Simulation summary

Q: What does HSE06 hybrid DFT give for copper vanadium oxide (CuV2O6) (P-1) (+2% [001] uniaxial strain, lateral dimensions fixed) (remark: doubtful)?
A: The hole mass (harmonic mean over directions) is 2.489 m_e.

Q: What does GLLB-SC give for beryllium selenide (BeSe) (P-3m1) (in the unit cell of BeS)?
A: The hole mass (harmonic mean over directions) is 0.459 m_e.

Q: What does r2SCAN meta-GGA give for cesium potassium selenide (CsKSe) (P4/nmm) (in the unit cell of CsTlSe)?
A: The hole mass (harmonic mean over directions) is 1.620 m_e and the median energy of the optical transitions is 5.856 eV.

Task: estimate the PBEsol+D3(BJ) result for ordered Hg0.5Mg0.5S (R3m).
Answer: hole mass (harmonic mean over directions) 0.293 m_e

Q: What does r2SCAN meta-GGA give for BeMg2Te3 (Cmc21)?
A: The hole mass (harmonic mean over directions) is 0.430 m_e and the median energy of the optical transitions is 5.550 eV.

Q: What does r2SCAN+D3(BJ) give for C2H6N10O2 (P-1) (remark: doubtful)?
A: The hole mass (harmonic mean over directions) is 4.897 m_e.

Q: What does mBJ give for C5H5FIN (P21/m) (remark: doubtful)?
A: The hole mass (harmonic mean over directions) is 3.295 m_e.

Task: estimate the r2SCAN meta-GGA result for K2InBr4Cl (I4mm) (remark: doubtful).
Answer: hole mass (harmonic mean over directions) 1.716 m_e

Q: What does r2SCAN meta-GGA give for ordered In0.5Al0.5Se (I-42d)?
A: The hole mass (harmonic mean over directions) is 0.487 m_e.

Q: What does DFT (PBEsol) give for Li2CN2 (I4/mmm)?
A: The hole mass (harmonic mean over directions) is 1.107 m_e.

Task: estimate the optB88-vdW result for CH4N2Se (P21212) (remark: doubtful).
Answer: hole mass (harmonic mean over directions) 1.283 m_e

Q: What does DFT (PBEsol) give for zinc selenide (ZnSe) (R3m) ((0001)-plane biaxial strain: +1.5%)?
A: The hole mass (harmonic mean over directions) is 0.224 m_e, the energy relative to the unstrained cell is 3.775 meV/atom and the mean in-plane stress, positive in tension is 1.900 GPa.
Measurements on unstrained ZnSe (phase not stated) find a hole mass of 0.6 m_e (300 K, zincblende and wurtzite not distinguished).

Q: What does r2SCAN meta-GGA give for BaTlO6I (P312) (remark: doubtful)?
A: The hole mass (harmonic mean over directions) is 5.717 m_e.

Task: estimate the DFT (PBEsol) result for barium lanthanum oxide (Ba2La2O5) (P21/c) (+1.5% biaxial strain parallel to (001), zero out-of-plane strain) (remark: doubtful).
Answer: hole mass (harmonic mean over directions) 3.934 m_e

Task: estimate the MVS result for Al6Si5 (R-3c) (+2% uniaxial strain along [0001], other dimensions held).
Answer: hole mass (harmonic mean over directions) 0.363 m_e

Q: What does rev-vdW-DF2 give for ordered Sn0.25Si0.75SbS (P1)?
A: The hole mass (harmonic mean over directions) is 0.659 m_e.

Q: What does r2SCAN meta-GGA give for Ba2Mg2PBiO (Cm) (remark: doubtful)?
A: The hole mass (harmonic mean over directions) is 0.355 m_e.

Q: What does DFT (PBEsol) give for Cd4SeSTe2 (I-4)?
A: The hole mass (harmonic mean over directions) is 0.165 m_e.

Task: estimate the DFT-LDA result for ordered RhSbSe0.25S0.75 (R3) ((0001)-plane biaxial strain: +3%).
Answer: hole mass (harmonic mean over directions) 0.407 m_e

Task: estimate the r2SCAN meta-GGA result for ordered NaSe0.5S0.5 (P63mc) ((10-10)-plane biaxial strain: +1.6%).
Answer: hole mass (harmonic mean over directions) 0.807 m_e, energy relative to the unstrained cell 1.533 meV/atom and mean in-plane stress, positive in tension 0.708 GPa

Q: What does r2SCAN+D3(BJ) give for NbOBrI2 (C2/m) ((010)-plane biaxial strain: +1%)?
A: The hole mass (harmonic mean over directions) is 1.090 m_e, the energy relative to the unstrained cell is 0.408 meV/atom and the mean in-plane stress, positive in tension is 0.308 GPa.

Q: What does DFT-LDA give for magnesium molybdenum nitride (MgMoN2) (P63/mmc) (under uniaxial strain of -0.5% in the [11-20] direction)?
A: The hole mass (harmonic mean over directions) is 0.399 m_e, the energy relative to the unstrained cell is 0.433 meV/atom and the uniaxial stress, positive in tension is -2.715 GPa.

Q: What does r2SCAN+D3(BJ) give for ZrPtS4 (P2/m) (+1% uniaxial strain along [001]) (remark: doubtful)?
A: The hole mass (harmonic mean over directions) is 0.676 m_e.

Task: estimate the r2SCAN+D3(BJ) result for Nb3TeCl7 (P3m1).
Answer: hole mass (harmonic mean over directions) 4.096 m_e

Task: estimate the EV93 result for C7H8S (P21) ((010)-plane biaxial strain: +1.2%).
Answer: hole mass (harmonic mean over directions) 5.808 m_e

Task: estimate the rev-vdW-DF2 result for bismuth indium sulfide (Bi3InS6) (R-3m) (R-3m ordering, 17% unlike pairs).
Answer: hole mass (harmonic mean over directions) 0.426 m_e and energy relative to the R3m order 0.649 meV/atom

Task: estimate the rev-vdW-DF2 result for α-WCl6 (sheared by +6.75% between the [1-100] and [11-20] axes) (remark: doubtful).
Answer: hole mass (harmonic mean over directions) 2.788 m_e

Task: estimate the r2SCAN meta-GGA result for Ga4P3Bi (I-42m).
Answer: hole mass (harmonic mean over directions) 0.148 m_e and median energy of the optical transitions 3.962 eV

Task: estimate the DFT (PBEsol) result for barium lead sulfide (BaPb3S4) (P4/mmm).
Answer: hole mass (harmonic mean over directions) 0.147 m_e

Task: estimate the DFT (PBEsol) result for ordered PbMg3Se2Te1.5S0.5 (Fmm2) (-3% biaxial strain parallel to (001), zero out-of-plane strain) (remark: doubtful).
Answer: hole mass (harmonic mean over directions) 1.639 m_e

Q: What does r2SCAN meta-GGA give for Na2GeI4 (I4/mmm)?
A: The hole mass (harmonic mean over directions) is 0.127 m_e.

Task: estimate the HSE06+D3 result for SO3 (Ama2) (remark: doubtful).
Answer: hole mass (harmonic mean over directions) 6.715 m_e